Calculated properties

Calculations on the metathesis reaction Pt(CH2CHCH2)2 + SiCl(CH3)3 → Pt(CH2CHCH2)Cl + Si(CH2CHCH2)(CH3)3 in the gas phase with ωB97X-D3(BJ) yield a length of the new platinum–chlorine bond in the first reaction product of 2.24 Å, a Mayer bond order of the new Pt-Cl bond in the first product of 0.94, a Hirshfeld charge of Pt in the first product of 0.25 e, an interatomic distance R(Si-C) of the newly created bond in the second product of 1.89 Å, a Mayer bond order (MBO) of the newly formed Si–C bond in the second product of 1.03 and a Hirshfeld charge on Si in the second product of 0.39 e.